Calculated properties

| compound | symmetry | case | method | remark | γ_surf [J/m^2] |
|---|---|---|---|---|---|
| Tl₂HgBr₄(110) surface | C2/m, monoclinic | 8.4 Å thin film | SCAN | doubtful: it includes the strain energy of another functional's geometry | 0.14 |